DFT results

At the r²SCAN level, the interface between Rh$_2$Sb and Si(110) shows an interface energy of -1.09 J/m².
At the r2SCAN+rVV10 level, Ir(100) deposited on ZnO(11-20) (remark: this method failed a lab check: work of separation) shows a work of separation of 2.12 J/m².
At the r²SCAN level, the interface between CoSi and GaP(110) shows an interface energy of 1.88 J/m².
According to r²SCAN, YSi on In2AsP(001) has an interface energy of -0.33 J/m².